PBEsol predicts that Rb2SiP2 (Ibam, orthorhombic) has a bulk modulus of 23 GPa.
rVV10 predicts that Zr2VSe3Te3 (P3m1, trigonal) has a bulk modulus of 32 GPa.
MACE-MPA-0+D3(BJ) (machine-learned potential) predicts that GaAlB2As4 (Amm2, orthorhombic) has a bulk modulus of 81 GPa.
PBEsol gives PdIrGe2 (Pmc2_1, orthorhombic) a bulk modulus of 169 GPa.
PET-OMAD-S (machine-learned potential) predicts that TiRu3 (Pm-3m) has a bulk modulus of 258 GPa.
SOGGA predicts that InAlTe3 (P2_1/m, monoclinic) has a bulk modulus of 16 GPa.
PBEsol gives filled beta-cristobalite-type CsTaN2 a bulk modulus of 109 GPa.
PET-MAD-S 1.6 (machine-learned potential) predicts that Ca2Sn2AsP (P4mm) has a bulk modulus of 46 GPa.
PBEsol predicts that Al5PBi2Sb2 (R3m) has a bulk modulus of 53 GPa.
PBEsol predicts that MnCo5Ni2 (I4/mmm) has a bulk modulus of 213 GPa.
r²SCAN predicts that Pt2SeS (Fmmm) has a bulk modulus of 130 GPa.
PBEsol predicts that RbKZn2Sb2 (P-3m1, trigonal) has a bulk modulus of 28 GPa.
PBEsol gives BaCo2GeP (I4mm) a bulk modulus of 87 GPa.
PBEsol predicts that ScGa5N6 (P-4m2, tetragonal) has a bulk modulus of 180 GPa.
HSE06 predicts that TlInRuH6 (P312) has a bulk modulus of 44 GPa.
MACE-MPA-0 (machine-learned potential) predicts that Y6NbS12 (R-3, rhombohedral) has a bulk modulus of 58 GPa.